| compound | system | functional | remark | electron-impact ionization rate coefficient (Maxwellian electrons, kT = 2 eV) [m³/s] | electron-impact ionization rate coefficient (Maxwellian electrons, kT = 3 eV) [m³/s] | electron-impact ionization rate coefficient (Maxwellian electrons, kT = 5 eV) [m³/s] | electron-impact ionization rate coefficient (Maxwellian electrons, kT = 10 eV) [m³/s] |
|---|---|---|---|---|---|---|---|
| gaseous Ni(dmamp) | name: (1-dimethylamino-2-methyl-2-propoxo)nickel | binary-encounter-Bethe (BEB) theory on Hartree-Fock orbitals with an ωB97M-V threshold | not checked against measurements; Hartree-Fock's electronic state may differ from DFT's | 1.1e-15 | 5.4e-15 | 2.8e-14 | 1.4e-13 |